Calculated properties

unsupported (-111) nanosheet comprising 6 cationic layers of m-ZrO2 (P21/c), bare, defects per 44 Å²: 1 Ca on Zr and 1 V_O, dopant position: middle layers; r²SCAN on r²SCAN+rVV10 geometries (remark: not checked against measurements); energy of solution per Ca ion, rock-salt CaO taken up, monoclinic ZrO2 given off: 1.403 eV per Ca; absolute change in vacuum-level offset upon doping: 0.09 eV
unsupported (001) nanosheet comprising 6 cationic layers of m-Hf0.5Zr0.5O2 (P21/c), Hf and Zr in alternate planes, 2×1 cell, bare, doped with 1 Ca for Hf and 1 O vacancy per 53 Å² cell, dopants in the middle layers; r²SCAN+rVV10 (remark: not checked against measurements); energy of solution per Ca ion, rock-salt CaO taken up, monoclinic HfO2 given off: 1.100 eV per Ca